Calculated properties

* AgUF$_{6}$ in P4$_{2}$/m, element: F: harmonic phonons (r²SCAN+U, with PBEsol+U's Born charges) square root of the one-axis MSD of fluorine atoms at 0 K calculated with r²SCAN+U 0.0705 Å, square root of the one-axis MSD of fluorine atoms at 298 K calculated with r²SCAN+U 0.151 Å